rev-vdW-DF2 gives TiMo2S6 [Cm] (-1% biaxial strain in the (100) plane) a volume of 17.7 Å³ per atom.